First-principles data

Task: estimate the DFT-LDA result for the point defect V_Te^{0} (site 7 of 7) in Cd8 Se1 Te7 (space group R3m, rhombohedral) (48-atom supercell, referenced to the pure elements) (remark: doubtful: it includes the strain energy of another functional's geometry).
Answer: energy of formation 3.19 eV

Q: What does optB86b-vdW give for the point defect V_Rh^{0} (site 3 of 3) in Ni1 Rh5 Ta2 (space group Pbam, orthorhombic) (32-atom supercell, referenced to the pure elements) (remark: doubtful: it includes the strain energy of another functional's geometry)?
A: The energy of formation is 2.68 eV.